Simulation summary

the neutral complex [La(HO₂)₂(OH)(H₂O)₃] in water (roughly dodecahedral, singlet, ligand bound by 2 O and 2 OH, protonated at coordinated O ×2; ligand, in any protonation state: peroxide) was studied in B3LYP-D4/C-PCM with no outer waters, where its minimum bond distance r(La–O_lig) equals 2.414 angstrom, its maximum La–O distance to the ligand equals 2.426 angstrom, its shortest bond length from La to the ligand's OH equals 2.637 Å, its longest bond length from La to the ligand's OH equals 2.647 Å, its d(La–OH) equals 2.467 angstrom and its d_min(La–OH2) equals 2.633 angstrom.